Formula, Space group, System, Functional, E_f [eV per atom], measured
Ti4FeGeSb2, I4/mcm, -, r2SCAN meta-GGA, -0.55, -
CrSi, "P2_13, No. 198", spin-unpolarized, r2SCAN meta-GGA, -0.12, CrSi (P213): formation enthalpy -53.6 kJ/mol
NpO2F2, "R-3m, No. 166", -, r2SCAN+rVV10, -3.24, -
Mn2As, "Pm, No. 6", -, r2SCAN meta-GGA, -0.32, -
Y3SbTe2Cl2, "Cmmm, No. 65", -, r2SCAN meta-GGA, -1.90, -
YCu4In, "F-43m, No. 216", -, DFT (PBE), -0.28, -
alpha-Fe2O3, "R-3c, No. 167", -, r2SCAN+rVV10, -1.74, "formation enthalpy -822.16 kJ/mol, or -1.7042 eV/atom (298 K)"
V4Ni2ZnB4, Immm, -, r2SCAN meta-GGA, -0.65, -